XA-type Mn₂FeAl, at the lattice parameters of Mn₂FeGa by DFT-HSE06 => density of states within about 0.2 eV of the Fermi level 0.380 states/eV per atom, spin polarisation near the Fermi level -40.12 %, largest spin moment on one atom 4.314 μB
Cu₂TeBr₆ (R-3), uniaxial [1-100] strain of +2.4%, laterally clamped by HSE06+D3 => calculated smallest direct gap 2.573 eV, energy relative to the unstrained cell 1.793 meV/atom, uniaxial stress, positive in tension 0.624 GPa
BaAl₂S₂Se₂ (Cccm) by HSE12s => bulk modulus 32 GPa
MgCuAl (I4mm), at the lattice parameters of MgZnAl by DFT-PBEsol => density of states within about 0.2 eV of the Fermi level 0.350 states/eV per atom, Drude plasma energy (mean over directions) 7.916 eV, Drude plasma energy (in the basal plane) 7.851 eV, Drude plasma energy (along c) 8.046 eV, resistivity times mean free path, ρλ (mean over directions) 8.871 10⁻¹⁶ Ω m², resistivity times mean free path, ρλ (in the basal plane) 8.997 10⁻¹⁶ Ω m²